Computed values

crystal & case & method & remark & net Bader charge of the reacting Ru atom at the TS [e] & net Bader charge of the reacting C atom at the TS [e] & net Bader charge of the reacting H atom at the TS [e] \\
\hline
clean (0001) facet of Ru & reaction Ru(acac)3 → C15H20O6Ru* + H* (by C-H scission; Ru(acac)3 = tris(acetylacetonato)ruthenium) at a full inhibitor layer of acetic acid (bound by AcOH → C2H3O2* + ½ H2; 7.6 per nm²), simulation cell cross-section 1.57 nm² & r²SCAN+rVV10 & the inhibitors move aside, over an unknown barrier & 0.06 & -0.15 & -0.03 \\